Formula; Symmetry; Functional; Remark; Result
Al2WO6; P-31m, trigonal; hybrid DFT (HSE06); -; calculated minimum direct band gap 4.27 eV
TiFeOs2; Fm-3m; DFT (r2SCAN); -; ΔEf -0.2 eV/atom
CuMnRh2O5; P-6m2, hexagonal; r²SCAN+U; -; m_net per magnetic atom (spins free to rotate) 0.00 Bohr magnetons
beta-V2N; -; r²SCAN with the coupling to phonons; -; electronic specific heat coefficient γ calculated with r2SCAN 5.45 mJ/(mol K²)
Ru3Sn; Pmmn, orthorhombic; DFT (r2SCAN); -; bulk elastic modulus 241 GPa
PdOsS3; Pca21, orthorhombic; r²SCAN+rVV10; -; ΔEf -0.4 eV/atom
Cs4TeS5; P21/m; hybrid DFT (HSE06); -; "calculated minimum direct band gap 2.40 eV; calculated E_gap with SO coupling 2.36 eV"
ZnNi3O4; R3m; r²SCAN+U; -; ΔEf -1.3 eV/atom
Mg3Co4Ge3; I4/mmm, tetragonal; DFT (r2SCAN); the magnetic order is undecided; "site magnetic moment (max.) 2.20 Bohr magnetons; spontaneous magnetization 0.20 T; Fermi-level spin polarization magnitude 12 %; E(lowest non-FM order) − E(FM) 1 meV per magnetic atom"
YIn2N3; Pnma, orthorhombic; DFT (r2SCAN); -; V/N 16 Å^3/atom
CuCo2Se3; C2/m, monoclinic; r²SCAN+rVV10; the magnetic order is undecided; magnetization M 0.2 Bohr magnetons per atom
PIO4; I-4; AFQMC on cohesion (against r²SCAN); -; auxiliary-field quantum Monte Carlo correction to the cohesive energy -0.02 eV/atom